{"compound": "Hf3NiZn2Al3", "space_group": "P-62m", "method": "DFT-r2SCAN", "imaginary part of the interband dielectric function at 3 eV": 13, "imaginary part of the interband dielectric function at 5 eV": 9.7}